## aluminium (Al), (111) slab, 7.0 Å film
MACE-MPA-0 (machine-learned potential) results
surface energy: 0.77 J/m2
measured: Al (Fm-3m): mean surface energy = 1.12 J/m²

## InGaTe2 [R-3m], (11-20) surface, 8.6 Å film
DFT-PBE results
surface energy: 0.21 J/m2

## CeAl3 [Pm-3m], (111) surface, 19.9 Å film
PET-OMat-S (machine-learned potential) results
surface energy: 0.96 J/m2

## (001) rock-salt zirconium(III) nitride surface [Fm3̄m], 15.9 Å film
DFT-r2SCAN results
surface energy: 1.58 J/m2

## In2GaAl2As5 [R3m], (11-20) surface, 4.1 Å film
PBEsol+D3(BJ) results
remark: doubtful: it includes the strain energy of another functional's geometry
surface energy: 0.79 J/m2

## MnFeNi [P3m1], (11-20) surface, 3.6 Å film
DFT-r2SCAN results
remark: doubtful: it includes the strain energy of another functional's geometry
surface energy: 1.14 J/m2

## titanium tin oxide TiSnO₄ [Cmmm], (010) slab, 6.7 Å film
DFT-PBE results
surface energy: 0.51 J/m2

## (101) body-centered tetragonal indium metal surface, 8.1 Å film
DFT-PBEsol results
surface energy: 0.42 J/m2
measured: In (I4/mmm): mean surface energy = 0.674 J/m² (high temperature, near melting point)

## Li₂PtGa intermetallic [F4̄3m], (110) slab, 4.2 Å film
DFT-PBE results
remark: doubtful: it includes the strain energy of another functional's geometry
surface energy: 0.79 J/m2

## magnesium tin bromide MgSn₂Br₆ [P3̄1m], (101̄0) slab, 6.1 Å film
vdW-DF-C09 results
remark: doubtful: it includes the strain energy of another functional's geometry
surface energy: 0.34 J/m2

## magnesium cadmium zinc oxide Mg₂CdZnO₄ [P4mm], (110) slab, 6.6 Å film
DFT-PBE results
remark: doubtful: it includes the strain energy of another functional's geometry
surface energy: 0.62 J/m2

## (001) NbTa₂Ge₃Si₃ surface [C2], 20.0 Å film
PET-OMat-S (machine-learned potential) results
surface energy: 1.71 J/m2